Computed values

Cs2SbSnH [P-1], neutral Cu interstitial, 30-atom cell / r2SCAN / maximum atomic displacement in the host lattice 0.981 angstrom
W4C3 [R-3m], neutral tungsten self-interstitial, 28 atoms per supercell / r2SCAN / maximum atomic displacement in the host lattice 0.378 angstrom